Computed values

When AuCu3-type YSn3 (space group #221) is calculated with r²SCAN, the elastic stiffness C11 is 70.4 GPa, the elastic stiffness C12 is 59.3 GPa and the elastic stiffness C44 is 26.1 GPa.
We ran r²SCAN on intermetallic Hf4AgZn (space group #123) and found that its elastic stiffness C11 is 201 GPa, its elastic stiffness C12 is 59.2 GPa, its elastic stiffness C13 is 99.0 GPa, its elastic stiffness C33 is 157 GPa, its elastic stiffness C44 is 96.0 GPa and its elastic stiffness C66 is 58.6 GPa.
When LaZn2Sn2 (space group I4/mmm) is calculated with r²SCAN, the bare intraband plasma frequency ħω_p is 4.94 eV, the minimum unscreened plasma energy over polarizations is 4.18 eV, the lowest plasmon energy is 12.56 eV, the −Re(ε)/Im(ε) at a wavelength of 633 nm is 0.02, the solar-weighted absorptance of an optically thick sample is 39 % and the fraction of daylight transmitted by a 10-nm-thick film is 19 %.
We ran r2SCAN with spin–orbit coupling on K3Mo2Cl9 (potassium molybdenum chloride) (space group #176) and found that its molybdenum orbital moment m_orb for S ∥ c is -0.053 Bohr magnetons and its Mo orbital magnetic moment (spin quantization axis along a) is -0.048 Bohr magnetons.